| Formula | Space group | Method | Remark | ΔH<sub>f</sub> [eV/atom] |
|---|---|---|---|---|
| Sn<sub>5</sub>GeSi<sub>3</sub>C<sub>3</sub> | P31m | DFT (PBEsol) | - | 0.71 |
| Ag3Al5 | P2/m | HSE06 hybrid DFT | - | -0.03 |
| PdGeTe<sub>4</sub> | P2/m | vdW-DF-cx | - | -0.11 |
| HfAu<sub>4</sub>Ga | Cmmm | HSE06 hybrid DFT | - | -0.39 |
| LaPt2Al | R-3m | r2SCAN meta-GGA | - | -1.21 |
| Pb4GeSn3 | P2 | DFT-LDA | - | 0.15 |
| Cs<sub>2</sub>Ag<sub>2</sub>ThS<sub>4</sub> | C2/m | DFT (PBEsol) | - | -1.23 |
| BaSrGe<sub>2</sub>O<sub>6</sub> | Fm-3m | TPSS | doubtful: it includes the strain energy of another functional's geometry | -2.23 |
| TiNbCSi | Pmm2 | r²SCAN+SOC | doubtful: it includes the strain energy of another functional's geometry | -0.34 |
| LuHTeSe | Pm | DFT-LDA | - | -0.90 |
| RuAl<sub>7</sub> | Cmmm | PET-OMAD-S (machine-learned potential) | - | -0.17 |
| HfSnS<sub>2</sub>Te<sub>2</sub> | P3m1 | HSE06+D3(BJ) | - | -0.85 |